The Hf self-interstitial in monoclinic hafnium oxide [#14] (net charge 0 e) was studied in r2SCAN, where its Bader charge of one Hf atom 3.4 Å from the defect center equals 2.54 e.
P21/c HfO2 co-doped with 6.25% Gd and 6.25% Sc on the cation sublattice, charge-compensated by vacancies on 3.12% of O sites (cell and ions relaxed to zero stress, single Hf28Gd2Sc2O62 SQS cell) was studied in r2SCAN, where its mean static dielectric constant at fixed strain equals 17.5, its lowest principal static dielectric constant at constant strain equals 15.0, its second-largest principal static permittivity at constant strain equals 18.0 and its highest principal component of the static clamped-strain permittivity equals 19.5.
Within HSE06-D3(BJ)//r2SCAN+rVV10 with a CCSD(T) cluster correction, the etch step (*O)SiCl3 + HF(g) → *OH + SiCl3F(g) (HF breaking the last Si-O back bond; once the site has reacted with 1 HCl) on α-quartz SiO2(0001) slab at a geminal hydroxyl coverage of 9.7 OH/nm² (periodic slab with a lateral area of 1.44 nm²) (remark: r2SCAN+rVV10 missed its lab check on barriers; a higher saddle may lie on the way) is found to have an activation energy from the adsorbed state of 1.57 eV, a TS energy relative to isolated reactants of 1.17 eV and a ΔE‡_rev (adsorbed products → TS) of 2.04 eV.
the P21/c monoclinic phase of HfO2 with Ga dopants on 12.5% of cation sites and Nb co-dopants on 12.5% (cell and ions relaxed to zero stress, single Hf24Ga4Nb4O64 SQS cell) was studied in r2SCAN+rVV10 (remark: not checked against measurements), where its energy referenced to the polar Pca21 structure equals -45.6 meV per formula unit.
The reaction [C2H5O]* + MoCl5 → Cl* + [C2H5O]MoCl4 at a full inhibitor layer of ethanol (bound by EtOH + OH* → C2H5O* + H2O; 5.4 per nm²), less one molecule per cell, on amorphous Al2O3 with 7.2 OH/nm² (lateral cell area: 1.11 nm²) was studied in optB88-vdW//r2SCAN+rVV10 (remark: not checked against measurements; one patch of a glass that a learned potential made; the slab has a lower form), where its overall energy change of reaction from isolated reactants to isolated products equals 0.40 eV.
Within BEEF-vdW on rescaled rev-vdW-DF2 geometries, subsurface H_i beneath Ni/Si-terminated NiSi(010) (axes b < a < c, 1.7 H atoms/nm², most stable site up to 2.15 Å deep) (remark: the same calculation in rev-vdW-DF2 missed its lab check on pure metals) is found to have a dissolution energy of hydrogen (reference: 0.5 H2 gas, negative means exothermic) of 0.94 eV and an energy relative to adsorbed H of 1.30 eV.
Within r2SCAN + transition-state theory with a kT/h prefactor, a regular O atom near the interface of amorphous HfO2 on amorphous InGaZnO4 (1.4 Å into the amorphous InGaZnO4 from interface 1, total charge +1, reaction: O-H → H on another O, sought towards the channel's middle) (remark: one path at one site in one model; the products have a lower arrangement; not checked against measurements) is found to have a decadic logarithm of the ZPVE-corrected rate constant of the reverse reaction in s⁻¹ at 125 °C of 10.9 and a decadic logarithm of the ZPVE-corrected rate constant of the reverse reaction in s⁻¹ at 400 °C of 12.0.
Within RPBE//rev-vdW-DF2, the reaction Ru(PF3)5* → Ru(PF3)4* + PF3* on Ru(0001) precovered with 3.8 N per nm² (1.59 nm² cell) (remark: this method puts whole depositions too far uphill; an adsorbed state may be short-lived) is found to have a ΔE_rxn (species adsorbed separately) of -0.27 eV.